Simulation summary

PBEsol run on Au4Li (I4/mmm), on the lattice of Au4Cu finished: DOS within ~0.2 eV of EF = 0.314 states/eV per atom, isotropically averaged Drude plasma energy = 8.132 eV, ħω_p,ab = 8.469 eV, free-carrier plasma energy in the c direction = 7.412 eV, direction-averaged ρλ = 8.999 10⁻¹⁶ Ω m², ab-plane ρ × λ = 8.254 10⁻¹⁶ Ω m²